- KLiO (P4/nmm), element: Li, temperature: 600, vacancies: 2: PET-MAD corrected by r2SCAN, by classical dynamics (remark: an upper limit) base-10 logarithm of the lithium tracer diffusivity D* (or its upper bound) at 600 K and 2% vacancies on the Li sublattice, by MD using a DFT-corrected machine-learning potential -8.25 cm²/s, log₁₀ of the 600 K Li ionic conductivity σ (Li vacancy fraction 2%, may be an upper limit) -3.39 log₁₀ of S/cm
- Li3ZnGaS4 (Pc), element: Li, temperature: 600, vacancies: 2: PET-MAD corrected by r2SCAN, by classical dynamics base-10 logarithm of the lithium tracer diffusivity D* (or its upper bound) at 600 K and 2% vacancies on the Li sublattice, by MD using a DFT-corrected machine-learning potential -5.46 cm²/s, log₁₀ of the 600 K Li ionic conductivity σ (Li vacancy fraction 2%, may be an upper limit) -0.41 log₁₀ of S/cm, activation energy for Li diffusion with 2% Li vacancies from MD with a DFT-corrected potential 0.29 eV